DFT results

| crystal | space group | functional | result |
|---|---|---|---|
| SnGa2 | I4/mmm | DFT (r2SCAN) | ε2 at 0.5 eV excluding the intraband (Drude) term 88; ε2 at 0.75 eV excluding the intraband (Drude) term 58; ε2 at 1 eV excluding the intraband (Drude) term 39; ε2 at 1.25 eV excluding the intraband (Drude) term 37; ε2 at 1.5 eV excluding the intraband (Drude) term 44; ε2 at 2 eV excluding the intraband (Drude) term 18 |
| Al2Zn2Ag5 | P-1 | DFT (r2SCAN) | ε2 at 0.5 eV excluding the intraband (Drude) term 98; ε2 at 0.75 eV excluding the intraband (Drude) term 59; ε2 at 1 eV excluding the intraband (Drude) term 39; ε2 at 1.25 eV excluding the intraband (Drude) term 25; ε2 at 1.5 eV excluding the intraband (Drude) term 19; ε2 at 2 eV excluding the intraband (Drude) term 19 |
| Y5Mg4Al4 | I4/m | DFT (r2SCAN) | ε2 at 3 eV excluding the intraband (Drude) term 11; ε2 at 5 eV excluding the intraband (Drude) term 6.0 |
| In2MgCa | Pnma | DFT (r2SCAN) | ε2 at 3 eV excluding the intraband (Drude) term 12; ε2 at 5 eV excluding the intraband (Drude) term 3.3 |
| Zr4CuAl | I422 | DFT (r2SCAN) | ε2 at 0.5 eV excluding the intraband (Drude) term 102; ε2 at 0.75 eV excluding the intraband (Drude) term 58; ε2 at 1 eV excluding the intraband (Drude) term 58; ε2 at 1.25 eV excluding the intraband (Drude) term 47; ε2 at 1.5 eV excluding the intraband (Drude) term 33; ε2 at 2 eV excluding the intraband (Drude) term 22 |
| SrCa2Pd9 | R-3m | DFT (r2SCAN) | ε2 at 0.5 eV excluding the intraband (Drude) term 60; ε2 at 0.75 eV excluding the intraband (Drude) term 42; ε2 at 1 eV excluding the intraband (Drude) term 46; ε2 at 1.25 eV excluding the intraband (Drude) term 35; ε2 at 1.5 eV excluding the intraband (Drude) term 23; ε2 at 2 eV excluding the intraband (Drude) term 19 |
| HfZr2NiAg2Al3 | Amm2 | DFT (r2SCAN) | ε2 at 3 eV excluding the intraband (Drude) term 15; ε2 at 5 eV excluding the intraband (Drude) term 9.1 |
| NbSc2UC4 | P2/m | DFT (r2SCAN) | ε2 at 3 eV excluding the intraband (Drude) term 14; ε2 at 5 eV excluding the intraband (Drude) term 8.6 |